Computed values

zinc blende SiGe [F-43m], phosphorus–vacancy defect pair (P_Ge–v_Si), ordered alloy, q = -1, C3v by RPBE at r²SCAN's lattice (remark: the ground state's spin is unsure; another spin is lower in r2SCAN) -> average distance between the defect P and its 3 neighbouring Si atoms in a supercell of 64 lattice sites sampled at a single k-point 2.310 angstrom